Relaxed structures from a DFT study of N on C's site at the C core of the basal 90° Shockley partial in SiC (P63mc)

They can include metastable forms and reference structures, such as a clean host or a free molecule. Learned potentials proposed many of the starting structures, and made any amorphous part.

The defect in the dipole's cell (C447NSi448, charge +1), relaxed in r2SCAN:
896
Lattice="19.5304 -20.1947 -1.4829 17.7455 20.1947 1.5496 0 0 12.3107" pbc="T T T"
C 7.011 -2.975 -0.082
Si 5.332 -2.259 -0.105
C 19.106 -17.97 -0.038
Si 20.9 -17.344 -0.038
C 20.984 -15.452 -0.013
C 15.69 -15.425 -0.016
Si 17.462 -14.801 -0.01
Si 22.772 -14.825 -0.004
C 17.5 -12.908 0.012
C 22.815 -12.923 0.022
Si 15.736 -12.276 0.014
Si 21.039 -12.285 0.02
Si 26.389 -12.313 0.046
C 10.429 -10.414 0.024
C 15.736 -10.396 0.033
C 21.052 -10.392 0.04
Si 13.963 -9.779 0.033
Si 19.272 -9.76 0.041
Si 24.619 -9.747 0.05
C 8.648 -7.949 0.005
Si 10.42 -7.356 0.038
C 31.813 -5.317 0.026
Si 6.934 -4.855 -0.032
Si 28.179 -4.575 0.036
C 33.736 -2.811 -0.01
C 28.169 -2.602 0.001
Si 31.967 -2.15 -0.024
C 26.399 -10.399 0.052
C 13.941 -7.899 0.052
C 19.251 -7.864 0.061
C 24.616 -7.832 0.065
C 29.972 -7.826 0.052
Si 15.697 -7.259 0.061
Si 21.022 -7.231 0.067
Si 26.399 -7.177 0.067
C 10.412 -5.504 0.063
C 15.644 -5.375 0.086
C 20.968 -5.339 0.089
C 26.383 -5.257 0.081
Si 12.14 -4.82 0.086
Si 17.393 -4.728 0.092
Si 22.737 -4.693 0.096
C 12.084 -2.933 0.134
C 17.277 -2.835 0.116
C 22.62 -2.799 0.126
Si 15.483 -2.22 0.126
Si 20.793 -2.187 0.121
Si 26.225 -2.075 0.133
C 20.575 -0.304 0.14
Si 18.77 0.323 0.13
Si 10.323 -2.41 0.156
C 15.254 -0.334 0.154
Si 13.431 0.276 0.2
Si 24.047 0.37 0.196
C 25.841 -0.22 0.301
C 9.901 -0.57 0.451
C 8.314 -0.534 1.091
C 29.622 -0.195 1.302
C 4.438 -2.873 1.446
Si 7.888 -2.388 1.442
Si 2.711 -2.216 1.448
C 2.935 -0.317 1.407
Si 4.756 0.287 1.365
Si 31.411 0.386 1.423
C 4.953 2.181 1.416
Si 18.245 -17.333 1.504
C 23.659 -15.473 1.528
C 18.329 -15.442 1.525
Si 14.833 -14.776 1.527
Si 20.109 -14.811 1.531
C 14.857 -12.894 1.549
Si 7.767 -7.351 1.538
C 7.779 -5.492 1.521
C 30.999 -2.759 1.528
Si 34.669 -2.185 1.523
Si 29.208 -2.05 1.499
C 34.882 -0.291 1.486
Si 36.683 0.333 1.497
C 31.587 2.275 1.496
Si 6.764 2.776 1.455
Si 33.36 2.882 1.509
Si 28.166 3.021 1.525
C 6.824 4.663 1.483
C 28.179 4.869 1.54
Si 29.948 5.451 1.538
Si 10.43 10.439 1.544
C 15.8 12.31 1.529
C 21.1 12.285 1.533
Si 17.584 12.931 1.527
Si 22.871 12.886 1.535
Si 12.242 12.975 1.528
C 17.644 14.825 1.504
C 22.909 14.766 1.51
Si 14.099 15.485 1.502
Si 19.434 15.451 1.499
C 19.555 17.35 1.467
Si 17.809 17.995 1.468
C 25.49 -12.951 1.574
C 20.152 -12.914 1.554
Si 13.091 -12.272 1.55
Si 18.382 -12.282 1.555
Si 23.711 -12.295 1.566
C 13.088 -10.405 1.568
C 18.389 -10.394 1.575
C 23.726 -10.392 1.584
Si 11.313 -9.806 1.566
Si 16.613 -9.765 1.576
Si 21.942 -9.754 1.583
Si 27.291 -9.746 1.595
C 11.302 -7.943 1.577
C 16.588 -7.875 1.597
C 21.928 -7.852 1.602
C 27.296 -7.82 1.602
Si 13.054 -7.299 1.593
Si 18.352 -7.243 1.603
Si 23.706 -7.209 1.608
Si 29.079 -7.17 1.59
C 13.019 -5.423 1.62
C 18.295 -5.355 1.626
C 23.665 -5.311 1.628
C 29.092 -5.236 1.577
Si 9.541 -4.915 1.602
Si 14.753 -4.753 1.63
Si 20.054 -4.714 1.632
Si 30.924 -4.66 1.562
Si 25.445 -4.645 1.631
C 10.498 2.082 1.646
C 21.248 2.23 1.647
C 26.43 2.39 1.638
Si 12.312 2.772 1.647
Si 17.702 2.837 1.641
Si 22.987 2.877 1.646
C 12.235 4.671 1.605
C 17.614 4.726 1.612
C 22.92 4.761 1.611
Si 8.628 5.291 1.568
Si 14.024 5.333 1.604
Si 19.38 5.365 1.608
Si 24.663 5.432 1.596
C 8.636 7.215 1.555
C 13.99 7.239 1.579
C 19.338 7.258 1.584
C 24.642 7.302 1.578
C 29.954 7.321 1.558
Si 12.205 7.865 1.571
Si 17.559 7.88 1.579
Si 22.869 7.895 1.579
Si 28.18 7.922 1.562
C 12.205 9.776 1.55
C 17.55 9.771 1.557
C 22.856 9.768 1.562
Si 15.776 10.408 1.551
Si 21.089 10.397 1.556
Si 26.397 10.381 1.566
C 9.554 -3.079 1.667
C 14.652 -2.859 1.663
C 19.934 -2.821 1.657
C 25.351 -2.746 1.669
Si 12.87 -2.263 1.683
Si 18.126 -2.202 1.657
Si 23.486 -2.156 1.67
C 17.919 -0.316 1.671
C 23.218 -0.279 1.722
Si 16.107 0.308 1.684
Si 21.418 0.339 1.683
C 15.936 2.202 1.651
C 12.576 -0.377 1.765
Si 10.711 0.178 1.895
Si 26.623 0.545 1.883
Si 7.487 0.201 2.749
Si 28.833 0.548 2.805
C 5.621 -0.359 2.872
C 7.689 2.103 2.946
C 19.107 -17.97 3.039
Si 20.903 -17.345 3.04
Si 6.934 -4.853 3.045
C 7.011 -2.975 2.992
Si 5.331 -2.257 2.974
C 32.238 -0.263 2.975
Si 2.073 0.319 2.956
Si 34.036 0.349 3.02
C 2.248 2.212 2.976
C 34.207 2.239 3.046
C 29.009 2.395 3.041
Si 4.057 2.828 2.977
Si 30.767 2.944 3.043
Si 5.927 5.331 3.036
C 14.976 14.841 3.044
C 20.289 14.808 3.043
Si 22.069 15.42 3.04
Si 16.778 15.465 3.039
C 16.896 17.363 3.012
C 20.986 -15.452 3.065
C 15.69 -15.425 3.062
Si 17.462 -14.801 3.068
Si 22.774 -14.826 3.073
C 17.5 -12.908 3.09
C 22.816 -12.923 3.099
Si 15.736 -12.276 3.091
Si 21.041 -12.286 3.098
Si 26.39 -12.314 3.124
C 10.429 -10.414 3.101
C 15.736 -10.396 3.111
C 21.053 -10.392 3.118
C 26.399 -10.399 3.129
Si 13.963 -9.779 3.111
Si 19.272 -9.76 3.118
Si 24.619 -9.747 3.127
C 8.648 -7.949 3.083
C 13.941 -7.9 3.129
C 19.251 -7.864 3.139
C 24.616 -7.832 3.143
C 29.972 -7.826 3.129
Si 10.42 -7.356 3.115
Si 15.697 -7.259 3.139
Si 21.022 -7.231 3.145
Si 26.399 -7.177 3.144
C 10.411 -5.504 3.139
C 31.813 -5.317 3.104
Si 28.179 -4.575 3.114
C 33.737 -2.812 3.068
C 28.169 -2.602 3.079
Si 31.967 -2.15 3.053
Si 9.548 2.698 3.145
C 9.528 4.625 3.119
C 14.934 4.71 3.149
C 25.545 4.833 3.136
C 30.813 4.817 3.071
Si 11.324 5.3 3.136
Si 16.711 5.354 3.146
Si 22.03 5.382 3.146
Si 27.3 5.467 3.09
C 11.31 7.219 3.111
C 16.67 7.252 3.121
C 21.995 7.268 3.122
C 27.295 7.328 3.099
Si 9.532 7.867 3.096
Si 14.885 7.874 3.115
Si 20.22 7.884 3.119
Si 25.52 7.913 3.112
C 9.536 9.787 3.083
C 14.881 9.772 3.093
C 20.207 9.768 3.098
C 25.511 9.775 3.106
Si 13.105 10.417 3.087
Si 18.438 10.404 3.092
Si 23.738 10.386 3.098
C 13.126 12.328 3.069
C 18.457 12.3 3.069
C 23.739 12.261 3.079
Si 14.92 12.944 3.065
Si 20.234 12.918 3.068
C 15.644 -5.375 3.164
C 20.968 -5.339 3.167
C 26.383 -5.257 3.159
Si 12.14 -4.82 3.163
Si 17.393 -4.728 3.17
Si 22.737 -4.693 3.174
C 12.084 -2.933 3.211
C 17.277 -2.835 3.194
C 22.62 -2.799 3.204
Si 10.322 -2.408 3.236
Si 15.483 -2.22 3.204
Si 20.793 -2.187 3.198
Si 26.225 -2.075 3.21
C 15.254 -0.334 3.231
C 20.575 -0.303 3.218
Si 18.77 0.323 3.208
C 13.241 2.17 3.199
C 18.604 2.215 3.184
C 23.866 2.26 3.191
Si 15.021 2.819 3.184
Si 20.357 2.851 3.181
Si 25.57 2.971 3.175
C 20.275 4.738 3.152
Si 13.43 0.277 3.278
Si 24.047 0.37 3.274
C 25.841 -0.22 3.379
C 9.897 -0.571 3.53
C 8.31 -0.556 4.176
C 29.622 -0.195 4.379
Si 4.756 0.29 4.442
C 4.437 -2.875 4.524
Si 7.89 -2.393 4.52
Si 2.712 -2.216 4.526
C 2.933 -0.318 4.486
Si 31.412 0.386 4.501
C 4.941 2.182 4.504
Si 6.774 2.771 4.516
C 19.555 17.35 4.545
Si 17.81 17.995 4.545
C 18.01 19.892 4.517
Si 18.246 -17.333 4.582
C 23.658 -15.473 4.607
C 18.33 -15.442 4.603
Si 14.833 -14.776 4.604
Si 20.11 -14.812 4.608
C 14.857 -12.894 4.626
C 20.152 -12.914 4.632
Si 13.091 -12.272 4.628
Si 18.382 -12.283 4.633
Si 23.712 -12.294 4.645
C 13.088 -10.405 4.645
Si 11.313 -9.806 4.643
Si 7.766 -7.35 4.615
C 7.779 -5.492 4.598
Si 30.924 -4.66 4.64
C 30.999 -2.759 4.606
Si 34.669 -2.186 4.6
Si 29.208 -2.05 4.577
C 34.882 -0.291 4.563
Si 36.684 0.333 4.575
C 31.588 2.275 4.574
Si 33.361 2.882 4.587
Si 28.166 3.021 4.602
C 6.821 4.675 4.57
C 28.179 4.869 4.618
Si 8.628 5.291 4.641
Si 29.948 5.451 4.615
C 8.636 7.218 4.633
C 29.954 7.321 4.636
Si 12.206 7.866 4.648
Si 28.18 7.922 4.64
C 12.206 9.778 4.628
C 17.55 9.771 4.635
C 22.856 9.768 4.64
Si 10.43 10.44 4.622
Si 15.776 10.408 4.628
Si 21.088 10.397 4.633
Si 26.397 10.381 4.643
C 15.799 12.31 4.607
C 21.1 12.284 4.611
Si 17.584 12.931 4.604
Si 22.871 12.886 4.612
Si 12.242 12.975 4.606
C 17.644 14.825 4.582
C 22.908 14.766 4.588
Si 14.099 15.485 4.579
Si 19.434 15.451 4.577
C 25.489 -12.948 4.655
C 18.389 -10.394 4.653
C 23.725 -10.391 4.661
Si 16.613 -9.765 4.654
Si 21.942 -9.754 4.661
Si 27.291 -9.747 4.672
C 11.302 -7.943 4.654
C 16.588 -7.875 4.674
C 21.928 -7.852 4.68
C 27.295 -7.82 4.68
Si 13.054 -7.298 4.67
Si 18.352 -7.243 4.681
Si 23.706 -7.209 4.685
Si 29.079 -7.17 4.667
C 13.019 -5.423 4.698
C 18.295 -5.355 4.704
C 23.665 -5.311 4.706
C 29.092 -5.236 4.654
Si 9.543 -4.917 4.68
Si 14.753 -4.753 4.708
Si 20.054 -4.714 4.71
Si 25.445 -4.645 4.709
C 9.557 -3.085 4.745
C 14.651 -2.859 4.74
C 19.933 -2.821 4.734
C 25.351 -2.746 4.747
Si 18.126 -2.202 4.735
Si 23.486 -2.156 4.747
C 17.919 -0.316 4.749
C 10.508 2.085 4.725
C 15.935 2.202 4.729
C 21.248 2.23 4.725
C 26.43 2.39 4.716
Si 12.306 2.771 4.726
Si 17.701 2.837 4.719
Si 22.987 2.877 4.724
C 12.236 4.672 4.683
C 17.614 4.726 4.69
C 22.92 4.761 4.689
Si 14.023 5.333 4.682
Si 19.38 5.365 4.686
Si 24.663 5.432 4.674
C 13.991 7.24 4.657
C 19.338 7.258 4.661
C 24.642 7.302 4.655
Si 17.559 7.88 4.657
Si 22.869 7.895 4.657
Si 12.869 -2.262 4.76
C 12.576 -0.377 4.843
C 23.218 -0.279 4.799
Si 16.107 0.308 4.761
Si 21.418 0.338 4.761
Si 10.708 0.185 4.97
Si 26.623 0.545 4.961
Si 7.49 0.204 5.824
Si 28.833 0.548 5.883
C 5.62 -0.36 5.95
Si 2.071 0.32 6.034
C 7.686 2.104 6.044
C 19.107 -17.97 6.119
Si 20.902 -17.345 6.118
C 20.986 -15.452 6.143
C 15.69 -15.425 6.139
Si 17.462 -14.801 6.145
Si 22.775 -14.826 6.15
Si 6.934 -4.854 6.122
C 7.011 -2.978 6.071
C 33.737 -2.811 6.146
Si 5.332 -2.256 6.05
Si 31.967 -2.15 6.131
C 32.239 -0.263 6.053
Si 34.037 0.349 6.097
C 2.244 2.212 6.057
C 34.208 2.239 6.123
C 29.009 2.395 6.119
Si 4.054 2.827 6.052
Si 30.768 2.944 6.121
C 30.813 4.817 6.149
Si 5.928 5.334 6.112
C 13.126 12.328 6.147
C 18.457 12.3 6.147
Si 14.92 12.945 6.143
Si 20.233 12.917 6.145
C 14.976 14.841 6.122
C 20.289 14.808 6.121
Si 22.069 15.42 6.118
Si 16.778 15.465 6.117
C 16.896 17.363 6.09
C 17.5 -12.908 6.167
C 22.816 -12.923 6.178
Si 15.736 -12.276 6.169
Si 21.041 -12.286 6.176
Si 26.39 -12.315 6.202
C 10.429 -10.414 6.179
C 15.736 -10.396 6.188
C 21.053 -10.392 6.195
C 26.399 -10.4 6.208
Si 13.963 -9.779 6.188
Si 19.272 -9.76 6.196
Si 24.619 -9.748 6.205
C 8.648 -7.949 6.16
C 13.941 -7.899 6.207
C 19.251 -7.864 6.216
C 24.616 -7.832 6.221
C 29.972 -7.826 6.207
Si 10.42 -7.357 6.193
Si 15.697 -7.259 6.216
Si 21.022 -7.231 6.222
Si 26.399 -7.177 6.222
C 10.412 -5.506 6.217
C 15.644 -5.375 6.242
C 20.968 -5.339 6.244
C 26.383 -5.257 6.236
C 31.813 -5.317 6.182
Si 12.14 -4.82 6.241
Si 17.393 -4.728 6.247
Si 28.179 -4.575 6.191
C 28.169 -2.602 6.156
Si 9.546 2.695 6.216
C 9.528 4.626 6.196
C 14.935 4.71 6.227
C 20.275 4.738 6.229
C 25.545 4.833 6.214
Si 11.322 5.299 6.211
Si 16.711 5.354 6.223
Si 22.03 5.382 6.223
Si 27.3 5.467 6.168
C 11.31 7.22 6.189
C 16.67 7.252 6.199
C 21.995 7.268 6.2
C 27.295 7.328 6.177
Si 9.532 7.868 6.173
Si 14.886 7.874 6.193
Si 20.219 7.883 6.197
Si 25.519 7.913 6.19
C 9.536 9.788 6.161
C 14.881 9.772 6.171
C 20.207 9.768 6.176
C 25.511 9.775 6.183
Si 13.105 10.418 6.165
Si 18.438 10.403 6.17
Si 23.738 10.386 6.176
C 23.739 12.261 6.156
Si 22.737 -4.693 6.251
C 12.083 -2.933 6.289
C 17.277 -2.835 6.272
C 22.62 -2.799 6.282
Si 10.322 -2.408 6.312
Si 15.482 -2.22 6.282
Si 20.793 -2.187 6.276
Si 26.225 -2.075 6.288
C 15.253 -0.334 6.309
C 20.575 -0.303 6.295
Si 18.77 0.323 6.286
C 13.243 2.171 6.278
C 18.603 2.215 6.262
C 23.866 2.26 6.269
Si 15.02 2.819 6.263
Si 20.357 2.851 6.259
Si 25.57 2.971 6.253
Si 13.429 0.278 6.354
Si 24.047 0.37 6.352
C 25.841 -0.22 6.457
C 9.895 -0.572 6.609
C 8.308 -0.557 7.256
C 29.622 -0.195 7.457
Si 4.756 0.29 7.515
C 4.437 -2.875 7.601
Si 7.89 -2.394 7.595
Si 2.712 -2.216 7.604
C 2.932 -0.319 7.564
C 34.882 -0.291 7.641
Si 31.412 0.386 7.578
C 4.94 2.182 7.583
Si 6.773 2.77 7.592
C 19.555 17.349 7.623
Si 17.81 17.995 7.623
C 18.008 19.891 7.596
Si 18.245 -17.333 7.659
C 23.659 -15.474 7.687
C 18.329 -15.442 7.68
Si 14.833 -14.776 7.682
Si 20.109 -14.811 7.685
C 25.491 -12.953 7.736
C 14.857 -12.894 7.704
C 20.152 -12.914 7.71
Si 13.091 -12.272 7.706
Si 18.382 -12.282 7.71
Si 23.712 -12.296 7.723
C 13.088 -10.405 7.723
C 18.389 -10.394 7.731
C 23.726 -10.392 7.739
Si 11.313 -9.806 7.721
Si 16.613 -9.765 7.731
Si 21.942 -9.755 7.739
Si 27.291 -9.747 7.75
C 11.302 -7.943 7.732
Si 7.766 -7.351 7.693
Si 13.054 -7.298 7.748
Si 29.079 -7.17 7.745
C 7.779 -5.492 7.676
C 29.092 -5.236 7.732
Si 30.924 -4.66 7.718
C 30.999 -2.759 7.684
Si 34.669 -2.185 7.678
Si 29.208 -2.05 7.655
Si 36.684 0.332 7.653
C 31.588 2.275 7.652
Si 33.361 2.882 7.665
Si 28.166 3.021 7.68
C 6.822 4.673 7.65
C 28.179 4.869 7.695
Si 8.628 5.29 7.714
Si 29.948 5.451 7.693
C 8.637 7.218 7.711
C 13.991 7.239 7.735
C 19.338 7.258 7.739
C 24.642 7.302 7.733
C 29.954 7.321 7.714
Si 12.206 7.866 7.725
Si 17.559 7.88 7.734
Si 22.869 7.895 7.735
Si 28.18 7.922 7.717
C 12.206 9.778 7.706
C 17.55 9.771 7.712
C 22.856 9.768 7.718
Si 10.43 10.439 7.699
Si 15.776 10.408 7.706
Si 21.088 10.397 7.711
Si 26.397 10.381 7.721
C 15.799 12.31 7.685
C 21.099 12.284 7.689
Si 17.584 12.931 7.682
Si 22.871 12.886 7.69
Si 12.242 12.975 7.683
C 17.644 14.824 7.659
C 22.908 14.765 7.665
Si 14.099 15.485 7.657
Si 19.434 15.451 7.654
C 16.588 -7.875 7.752
C 21.928 -7.852 7.758
C 27.296 -7.82 7.757
Si 18.352 -7.243 7.758
Si 23.707 -7.209 7.763
C 13.019 -5.423 7.776
C 18.295 -5.355 7.782
C 23.665 -5.311 7.784
Si 9.543 -4.918 7.757
Si 14.753 -4.753 7.785
Si 20.054 -4.714 7.788
Si 25.445 -4.645 7.787
C 9.557 -3.085 7.822
C 14.651 -2.859 7.818
C 19.933 -2.821 7.812
C 25.351 -2.746 7.824
Si 12.869 -2.262 7.837
Si 18.126 -2.202 7.812
Si 23.486 -2.156 7.825
C 17.919 -0.316 7.827
Si 16.107 0.308 7.839
Si 21.418 0.339 7.838
C 10.508 2.086 7.805
C 15.935 2.202 7.807
C 21.248 2.23 7.802
C 26.43 2.39 7.794
Si 12.305 2.771 7.803
Si 17.701 2.837 7.797
Si 22.987 2.877 7.801
C 12.236 4.672 7.76
C 17.613 4.726 7.768
C 22.92 4.761 7.766
Si 14.022 5.333 7.759
Si 19.379 5.365 7.763
Si 24.663 5.432 7.751
C 12.575 -0.377 7.92
C 23.218 -0.279 7.877
Si 10.708 0.186 8.046
Si 26.623 0.545 8.038
Si 7.487 0.201 8.894
C 5.62 -0.36 9.027
Si 28.833 0.548 8.96
C 7.013 -2.973 9.15
Si 5.331 -2.256 9.127
C 32.238 -0.263 9.131
Si 2.072 0.319 9.11
C 7.686 2.101 9.142
C 2.247 2.211 9.137
Si 4.055 2.828 9.126
C 19.106 -17.97 9.196
Si 20.9 -17.345 9.195
C 20.984 -15.452 9.221
C 15.69 -15.425 9.217
Si 17.462 -14.801 9.223
Si 22.772 -14.825 9.227
C 17.5 -12.908 9.245
Si 15.736 -12.276 9.246
C 8.648 -7.949 9.238
Si 6.935 -4.853 9.2
C 33.736 -2.811 9.224
C 28.169 -2.602 9.234
Si 31.967 -2.15 9.209
Si 34.036 0.349 9.175
C 34.207 2.239 9.201
C 29.009 2.395 9.197
Si 30.768 2.944 9.198
C 30.813 4.817 9.226
Si 5.928 5.328 9.188
Si 27.3 5.467 9.246
Si 9.532 7.867 9.249
C 9.536 9.786 9.239
C 14.881 9.772 9.249
Si 13.105 10.417 9.242
Si 18.438 10.403 9.247
C 13.126 12.328 9.225
C 18.457 12.3 9.225
C 23.739 12.261 9.234
Si 14.92 12.945 9.22
Si 20.233 12.917 9.223
C 14.976 14.841 9.199
C 20.289 14.808 9.199
Si 22.069 15.42 9.195
Si 16.778 15.465 9.194
C 16.896 17.363 9.168
C 22.815 -12.923 9.255
Si 21.04 -12.285 9.253
Si 26.389 -12.313 9.28
C 10.429 -10.414 9.257
C 15.736 -10.396 9.266
C 21.052 -10.392 9.273
C 26.399 -10.4 9.285
Si 13.963 -9.779 9.266
Si 19.272 -9.76 9.274
Si 24.619 -9.748 9.282
C 13.941 -7.899 9.285
C 19.251 -7.864 9.294
C 24.616 -7.832 9.298
C 29.972 -7.826 9.285
Si 10.42 -7.357 9.271
Si 15.697 -7.259 9.294
Si 21.022 -7.231 9.3
Si 26.399 -7.177 9.3
C 10.412 -5.506 9.295
C 15.644 -5.375 9.319
C 20.968 -5.339 9.322
C 26.383 -5.257 9.314
C 31.813 -5.317 9.26
Si 12.139 -4.82 9.318
Si 17.393 -4.728 9.325
Si 22.737 -4.693 9.329
Si 28.179 -4.575 9.269
C 17.277 -2.835 9.35
C 18.604 2.215 9.34
C 23.866 2.26 9.347
Si 9.546 2.699 9.29
Si 15.02 2.819 9.341
Si 20.357 2.851 9.336
Si 25.57 2.971 9.331
C 9.528 4.626 9.274
C 14.934 4.709 9.305
C 20.275 4.738 9.307
C 25.545 4.833 9.291
Si 11.323 5.3 9.287
Si 16.71 5.354 9.301
Si 22.03 5.382 9.301
C 11.31 7.219 9.266
C 16.67 7.252 9.277
C 21.995 7.268 9.277
C 27.295 7.328 9.255
Si 14.885 7.874 9.27
Si 20.22 7.884 9.274
Si 25.52 7.913 9.268
C 20.207 9.768 9.254
C 25.511 9.775 9.261
Si 23.738 10.386 9.254
C 12.082 -2.931 9.367
C 22.62 -2.799 9.359
Si 10.32 -2.409 9.389
Si 15.482 -2.22 9.359
Si 20.793 -2.187 9.354
Si 26.225 -2.075 9.366
C 15.253 -0.333 9.387
C 20.575 -0.303 9.373
Si 13.429 0.277 9.431
Si 18.77 0.323 9.363
Si 24.047 0.37 9.429
C 13.238 2.17 9.357
C 25.841 -0.22 9.534
C 9.892 -0.568 9.69
C 8.309 -0.542 10.338
C 29.622 -0.195 10.535
C 2.933 -0.318 10.642
Si 4.754 0.287 10.588
Si 18.245 -17.333 10.737
C 4.438 -2.872 10.68
Si 7.889 -2.397 10.678
Si 2.711 -2.216 10.681
Si 29.208 -2.05 10.732
C 34.882 -0.292 10.719
Si 36.683 0.333 10.73
Si 31.411 0.386 10.656
C 4.949 2.18 10.668
C 31.587 2.275 10.729
Si 6.76 2.769 10.654
Si 33.36 2.882 10.742
C 6.827 4.656 10.74
C 17.644 14.825 10.737
C 22.909 14.767 10.743
Si 14.099 15.485 10.735
Si 19.434 15.451 10.732
C 19.555 17.35 10.7
Si 17.81 17.994 10.701
C 18.009 19.891 10.674
C 23.656 -15.472 10.763
C 18.329 -15.441 10.758
Si 14.833 -14.776 10.76
Si 20.108 -14.811 10.763
C 14.857 -12.894 10.782
C 20.151 -12.913 10.787
C 25.489 -12.95 10.81
Si 13.091 -12.272 10.783
Si 18.382 -12.282 10.788
Si 23.71 -12.294 10.8
C 13.088 -10.405 10.801
C 18.389 -10.394 10.808
C 23.726 -10.391 10.817
Si 11.313 -9.806 10.799
Si 16.613 -9.765 10.809
Si 21.941 -9.754 10.816
Si 27.291 -9.746 10.828
C 11.302 -7.943 10.81
C 16.588 -7.875 10.83
C 21.928 -7.852 10.835
C 27.296 -7.82 10.835
Si 7.767 -7.351 10.771
Si 13.054 -7.298 10.826
Si 18.352 -7.243 10.836
Si 23.706 -7.209 10.841
Si 29.079 -7.17 10.823
C 7.779 -5.491 10.754
C 29.092 -5.236 10.81
Si 9.543 -4.918 10.835
Si 30.924 -4.66 10.795
C 30.999 -2.759 10.761
Si 34.669 -2.185 10.756
Si 28.166 3.021 10.758
C 12.234 4.67 10.838
C 17.614 4.726 10.845
C 22.92 4.761 10.844
C 28.179 4.869 10.773
Si 8.629 5.289 10.789
Si 14.023 5.333 10.837
Si 19.38 5.365 10.841
Si 24.663 5.432 10.829
Si 29.948 5.451 10.771
C 8.635 7.214 10.789
C 13.99 7.238 10.813
C 19.338 7.258 10.817
C 24.642 7.302 10.811
C 29.954 7.321 10.791
Si 12.205 7.865 10.803
Si 17.559 7.88 10.812
Si 22.869 7.895 10.812
Si 28.18 7.922 10.795
C 12.205 9.776 10.784
C 17.55 9.771 10.79
C 22.856 9.768 10.795
Si 10.43 10.439 10.777
Si 15.776 10.408 10.784
Si 21.089 10.397 10.789
Si 26.397 10.381 10.799
C 15.8 12.309 10.763
C 21.1 12.285 10.766
Si 17.584 12.931 10.76
Si 22.871 12.887 10.768
Si 12.242 12.975 10.761
C 13.019 -5.423 10.853
C 18.295 -5.355 10.859
C 23.665 -5.311 10.861
Si 14.753 -4.753 10.863
Si 20.054 -4.714 10.865
Si 25.445 -4.645 10.864
C 9.556 -3.083 10.9
C 14.651 -2.859 10.896
C 19.933 -2.821 10.89
C 25.351 -2.746 10.902
Si 12.87 -2.263 10.915
Si 18.126 -2.202 10.89
Si 23.486 -2.156 10.903
C 17.919 -0.316 10.904
Si 16.107 0.308 10.916
Si 21.418 0.339 10.916
C 10.489 2.081 10.889
C 15.936 2.202 10.884
C 21.248 2.23 10.88
C 26.43 2.39 10.871
Si 12.308 2.771 10.884
Si 17.702 2.837 10.874
Si 22.987 2.877 10.879
C 12.576 -0.377 10.998
C 23.218 -0.279 10.955
Si 10.713 0.177 11.128
Si 26.623 0.545 11.116
Si 7.483 0.175 11.967
Si 28.833 0.548 12.038
C 5.625 -0.349 12.102
C 32.238 -0.263 12.209
Si 2.071 0.32 12.189
N 7.658 2.104 12.196
C 2.245 2.213 12.212
Si 4.049 2.831 12.207
C 16.896 17.363 12.245
Si 34.036 0.349 12.253
C 34.207 2.239 12.279
C 29.009 2.395 12.274
Si 30.767 2.944 12.276
C 30.813 4.817 12.304
Si 5.923 5.335 12.267
Si 27.3 5.467 12.323
C 11.307 7.215 12.344
C 27.295 7.328 12.333
Si 9.53 7.867 12.328
Si 14.885 7.874 12.348
Si 25.52 7.913 12.345
C 9.536 9.786 12.316
C 14.881 9.772 12.326
C 20.207 9.768 12.331
C 25.511 9.775 12.339
Si 13.105 10.417 12.32
Si 18.438 10.404 12.325
Si 23.738 10.386 12.331
C 13.126 12.328 12.302
C 18.457 12.3 12.302
C 23.739 12.261 12.312
Si 14.92 12.944 12.298
Si 20.234 12.918 12.301
C 14.976 14.841 12.277
C 20.289 14.809 12.276
Si 22.069 15.42 12.273
Si 16.778 15.465 12.272
C 13.243 2.17 12.433
C 18.604 2.215 12.417
C 23.866 2.26 12.424
Si 9.59 2.709 12.382
Si 15.023 2.819 12.418
Si 20.357 2.851 12.414
Si 25.57 2.971 12.408
C 9.515 4.613 12.353
C 14.934 4.709 12.383
C 20.275 4.738 12.385
C 25.545 4.833 12.369
Si 11.327 5.296 12.368
Si 16.711 5.354 12.379
Si 22.031 5.382 12.379
C 16.67 7.252 12.354
C 21.995 7.268 12.355
Si 20.22 7.884 12.352
C 18.009 19.892 13.751
